Calculated properties

compound  space group  case  method  remark  result
otherwise bare Si(001)-2×1  -  band of the bend of SiH bonded to three Si (2 modes per cell) at the reacting site before the step H* + Cl* → HCl(g) (at neighbouring atoms of two dimers in one row (Si-H and Ge-Cl)), 2.4 nm² supercell  rev-vdW-DF2  not checked against measurements  surface-normal component of the infrared intensity per cell 0.0 km/mol
InGaZnO4 in a low-density amorphous state at 5.24 g/cm³  -  O atom (bonded to 1 In and 1 Ga; to 2 In and 1 Ga without the defect; 1.59 Å from the defect) at interstitial H (charge -1; as a hydroxyl; nearest metals Zn at 2.4 Å, Zn at 2.4 Å, Ga at 2.6 Å, In at 2.9 Å and In at 3.5 Å)  LAK on r²SCAN geometries  such values missed their lab check; a learned potential made the glass; it may ionize in a larger cell; metals trap two of the electrons, and in HSE06 such forms are almost never as stable as charge +1  oxygen-17 quadrupolar coupling C_Q 4.52 MHz
α-alumina  -  (C_Al + Va_Al) complex, charge -1, spin 1/2, about C1 symmetry, nucleus: Al with 6 O at 1.80 to 2.05 Å, 1.94 Å from the atom with the most spin  HSE06  -  ²⁷Al nuclear quadrupole coupling constant (NQCC) 6.08 MHz; asymmetry of the EFG tensor 0.26; ∫(ρ↑ − ρ↓) dV over the atom's Voronoi cell -0.007 electrons; s contribution to the site's PAW-sphere spin magnetisation -0.002 electrons; integrated p spin density inside the atomic PAW sphere -0.004 electrons; d-projected spin magnetization within the atom's PAW sphere -0.001 electrons
NH3* on Al/Rh-terminated RhAl(110)  -  -  RPBE//rev-vdW-DF2  the same calculation in rev-vdW-DF2 missed its lab check  surface binding energy of the adsorbate, Eb (negative if bound) -0.44 eV
reaction Al(acac)* → Al* + acac* on Al/Ir-terminated IrAl(110)  -  acac: acetylacetonate  harmonic transition-state theory on rev-vdW-DF2  this method missed its lab check on barriers  log10 k_fwd (s⁻¹) at 200 °C -13.2; log10 k_fwd (s⁻¹) at 300 °C -8.7; log10 k_fwd (s⁻¹) at 400 °C -5.6; lg(k_rev/s⁻¹) at 300 °C, site-normalised, unit coverages 5.1
homogeneous gas-phase silylation step SiH3I + SiH4 → Si2H6 + HI  -  -  PW6B95-D3(BJ)//ωB97X-D3(BJ)  not checked against measurements  298 K activation enthalpy for the singlet channel measured from the separated-reactant asymptote 202.7 kJ/mol
silicon nitride (Si3N4)  #176  isostructural with β-Si3N4, uniaxial deformation normal to the (0001) plane, Poisson contraction not allowed  r²SCAN  -  small-strain longitudinal modulus 573 GPa
anatase TiO2 with 1 Sr for Ti and 2 Ta for Ti in 8 formula units  -  lowest arrangement found, stress-free, space group P1, the ideal anatase cell's axes a ≤ b  LDA  not checked against measurements; includes local shifts around the defects  average a-axis polar displacement of titanium atoms 0.003 Å; mean polar off-centring of titanium along the b axis 0.005 Å; average c-axis polar displacement of titanium atoms 0.090 Å